Computed values

r2SCAN with HSE06 band edges predicts that Li on Cd's site in Cd2ZnS3 (Imm2) has an emission width at 300 K (electron capture at charge 0) of 0.40 eV.